DFT results

formula; space group; system; theory; remark; defect formation energy [eV]
H6LiSrTi; #216; neutral vacant Li site, 36 atoms per supercell, pure elements as reference; revPBE; doubtful: it includes the strain energy of another functional's geometry; 1.88
SnS2; -; neutral S-on-Sn antisite in a sheet, 36-atom cell, Sn-rich; PET-OMat-S (machine-learned potential); -; 3.62
ordered AgTa0.5Nb0.5O3; #148; neutral Nb on the Ta site, 40 atoms per supercell, pure elements as reference; PET-OMat-S (machine-learned potential); -; 1.18
CdZn2S2Se; P3m1; neutral S vacancy (next to 1 Cd and 3 Zn), 24-atom cell, from the pure elements; MACE-MPA-0 (machine-learned potential); -; 3.23
ordered Hf0.5Zr0.5N; #187; neutral vacant N site, 36 atoms per supercell, pure elements as reference; PET-MAD-S 1.6 (machine-learned potential); -; 3.85
LaO8Ta2Y; #3; neutral vacant O site (site 2 of 4), 24 atoms per supercell, pure elements as reference; PBE; -; 6.50
InAlN2; Pmn21; neutral In interstitial, 32-atom cell, from the pure elements; RPBE; doubtful: it includes the strain energy of another functional's geometry; 7.96
zinc-blende gallium arsenide; -; neutral vacant Ga site, 32-atom host supercell, Ga-rich regime; LDA; doubtful: it includes the strain energy of another functional's geometry; 3.68
In3GaAlAs5; Cm; neutral As vacancy (next to 1 Al and 3 In), 30-atom cell, from the pure elements; PET-OMat-S (machine-learned potential); -; 2.20
ferroelectric LiTaO3; R3c; neutral Li interstitial, 40-atom cell, from the pure elements; PBEsol; doubtful: it includes the strain energy of another functional's geometry; -0.38
ordered Li3Sb0.5As0.5; #166; neutral vacant As site, 32 atoms per supercell, pure elements as reference; r2SCAN; doubtful: it includes the strain energy of another functional's geometry; 4.24
Sc5Si3; #193; neutral vacant Sc site (8-fold site), 32-atom host supercell, Sc-rich regime; PBEsol; -; 2.90
ordered Sc0.25Al0.75N; #221; neutral vacant Al site, 32 atoms per supercell, pure elements as reference; r2SCAN; -; 7.39
BiSbSnTe4; #160; neutral Sn on the Bi site, 28 atoms per supercell, pure elements as reference; vdW-DF-C09; doubtful: it includes the strain energy of another functional's geometry; -0.05
Zr3CN2; P-3m1; neutral N-on-C antisite, 36-atom cell, from the pure elements; PBEsol; -; -2.05
sodium peroxide; #189; neutral vacant Na site (site 2 of 2), 36-atom host supercell, Na-rich regime; PBE; -; 2.21